When Sb4PoTe2 in R-3m is calculated with r2SCAN+D4, the net magnetization is 0.00 Bohr magnetons per atom.